First-principles data

Calculations on the aluminum selenide AlSe (P-62c, #190) with r2SCAN+rVV10 yield a formation energy of -0.81 eV per atom. With DFT-PBEsol, we obtain for the cadmium tin fluoride CdSnF4 (C2/c, #15) a formation energy of -2.17 eV per atom. Calculations on Ba3Hf2Nb2O12 (Pn-3m) with DFT-HSE06 yield a formation energy of -3.20 eV per atom. With r2SCAN+rVV10, we obtain for CsPt2GaSe6 (P2/m) a formation energy of -0.67 eV per atom. Calculations on the yttrium hafnium nitride YHf3N5 (Cmcm, #63) with DFT-PBEsol yield a formation energy of -1.83 eV per atom. Calculations on Zr7TiNi8BAs7 (Cm, #8) with DFT-r2SCAN yield a formation energy of -0.90 eV per atom. With r2SCAN+rVV10, we obtain for Ag3AlSb2S6 (R-3, #148) a formation energy of -0.40 eV per atom. Calculations on Cs2ZnGeSe4 (C2, #5) with DFT-r2SCAN yield a formation energy of -1.02 eV per atom. With r2SCAN+rVV10, we obtain for EuTiW17S35 (P3m1) a formation energy of -0.94 eV per atom. With DFT-r2SCAN, we obtain for Hf5Ta2C6O2 (R-3m, #166) a formation energy of -1.48 eV per atom. Calculations on the titanium silicide TiSi2 (Immm, #71) with DFT-r2SCAN yield a formation energy of -0.34 eV per atom. When TiSi2 (orthorhombic, Fddd) is measured, the formation enthalpy is -42.9 kcal/mol, or -0.62 eV/atom. With DFT-HSE06, we obtain for BaZn3(NH2)3F5 (P1) a formation energy of -1.46 eV per atom. Calculations on chalcopyrite CuGaTe2 with HSE06+D3 yield a formation energy of -0.34 eV per atom. In experiments on it, the formation enthalpy is -168.2 kJ/mol. Calculations on Cd6AuScZrTi7O24 (R3, #146) with DFT-r2SCAN yield a formation energy of -2.62 eV per atom. Calculations on the cesium palladium telluride CsPd4Te2 (Cmmm, #65) with DFT-r2SCAN yield a formation energy of -0.49 eV per atom. Calculations on AgIn3As2S2 (P-4m2, #115) with HSE06+D3 yield a formation energy of -0.38 eV per atom.